Simulation summary

PBEsol+D3(BJ) run on OsScNaH₆ (F4̄3m) finished: C44 = 56.76 GPa, ν_VRH = 0.230, polycrystalline longitudinal sound velocity = 5.202 km/s, transverse wave speed cT in a polycrystalline solid = 3.082 km/s, elastic Debye temperature θD = 506.0 K
MACE-MPA-0 (machine-learned potential) run on Ga₂ZnIr₃ (P4/mmm) finished: C44 = 91.06 GPa, ν_VRH = 0.353, polycrystalline longitudinal sound velocity = 4.640 km/s, transverse wave speed cT in a polycrystalline solid = 2.209 km/s, elastic Debye temperature θD = 306.5 K
DFT (PBEsol) run on OsAgO4 (I-4) finished: C44 = 2.47 GPa, largest local magnetic moment (spin contribution) = 0.249 μ_B
PET-OMAD-S (machine-learned potential) run on Sc2YAl2N5 (R3m) finished: C44 = 135.9 GPa, ν_VRH = 0.206, polycrystalline longitudinal sound velocity = 9.159 km/s, transverse wave speed cT in a polycrystalline solid = 5.570 km/s, elastic Debye temperature θD = 834.0 K
DFT (PBEsol) run on MnCo2 (Fd-3m) finished: C44 = 96.09 GPa, largest local magnetic moment (spin contribution) = 3.397 μ_B, ν_VRH = 0.329, polycrystalline longitudinal sound velocity = 5.824 km/s, transverse wave speed cT in a polycrystalline solid = 2.940 km/s, elastic Debye temperature θD = 433.2 K
MACE-MPA-0 (machine-learned potential) run on NiCu3Al4 (P4/mmm) (remark: doubtful: it relaxed to a cell whose proportions differ from the given one's by over 8%) finished: C44 = 60.95 GPa, ν_VRH = 0.367, polycrystalline longitudinal sound velocity = 5.403 km/s, transverse wave speed cT in a polycrystalline solid = 2.475 km/s, elastic Debye temperature θD = 354.1 K
PET-OMat-S (machine-learned potential) run on ordered Sn₀.₅Ge₀.₂₅Si₀.₂₅ (P3m1) finished: C44 = 21.87 GPa, ν_VRH = 0.268, theoretical Vickers hardness (Hv, empirical model) = 3.914 GPa, polycrystalline longitudinal sound velocity = 4.110 km/s, transverse wave speed cT in a polycrystalline solid = 2.312 km/s, elastic Debye temperature θD = 249.4 K
PET-OMat-S (machine-learned potential) run on NbCr7 (I4/mmm) finished: C44 = 74.71 GPa, ν_VRH = 0.304, polycrystalline longitudinal sound velocity = 6.594 km/s, transverse wave speed cT in a polycrystalline solid = 3.498 km/s, elastic Debye temperature θD = 502.4 K
DFT-LDA run on In2As2STe5 (R3m) finished: C44 = 8.45 GPa, ν_VRH = 0.350
DFT (PBEsol) run on CaIn2PbI6 (R3) finished: C44 = 6.16 GPa, max. Γ phonon freq. (computed cell) = 160.3 cm^-1, ν_VRH = 0.400, polycrystalline longitudinal sound velocity = 2.197 km/s, transverse wave speed cT in a polycrystalline solid = 0.898 km/s, elastic Debye temperature θD = 86.52 K
PET-MAD-S 1.6 (machine-learned potential) run on Pt₃Ti₅ (P4̄m2) finished: C44 = 62.06 GPa, ν_VRH = 0.310, polycrystalline longitudinal sound velocity = 4.927 km/s, transverse wave speed cT in a polycrystalline solid = 2.586 km/s, elastic Debye temperature θD = 344.8 K
PET-MAD-S 1.6 (machine-learned potential) run on AlGa₄InP₆ (P3m1) finished: C44 = 36.85 GPa, ν_VRH = 0.254, theoretical Vickers hardness (Hv, empirical model) = 6.820 GPa, polycrystalline longitudinal sound velocity = 5.881 km/s, transverse wave speed cT in a polycrystalline solid = 3.376 km/s, elastic Debye temperature θD = 403.5 K
PET-OMAD-S+D3(BJ) (machine-learned potential) run on CuLiNaPS₄ (I4̄) (remark: doubtful: it relaxed to a cell whose proportions differ from the given one's by over 8%) finished: C44 = 25.27 GPa, max. Γ phonon freq. (computed cell) = 533.4 cm^-1, ν_VRH = 0.329, polycrystalline longitudinal sound velocity = 4.784 km/s, transverse wave speed cT in a polycrystalline solid = 2.415 km/s, elastic Debye temperature θD = 307.7 K
PET-OMat-S (machine-learned potential) run on SnGa₂Ni₂ (P3̄m1) finished: C44 = 38.76 GPa, ν_VRH = 0.325, polycrystalline longitudinal sound velocity = 4.528 km/s, transverse wave speed cT in a polycrystalline solid = 2.308 km/s, elastic Debye temperature θD = 307.2 K
SOGGA run on Lu₂SrS₂H₄ (I4/mmm) finished: C44 = 60.09 GPa, ν_VRH = 0.202, polycrystalline longitudinal sound velocity = 4.871 km/s, transverse wave speed cT in a polycrystalline solid = 2.978 km/s, elastic Debye temperature θD = 406.5 K
BEEF-vdW run on Ga₂CuAgSe₄ (I4̄2m) finished: C44 = 27.17 GPa, ν_VRH = 0.324, polycrystalline longitudinal sound velocity = 3.832 km/s, transverse wave speed cT in a polycrystalline solid = 1.954 km/s, elastic Debye temperature θD = 223.6 K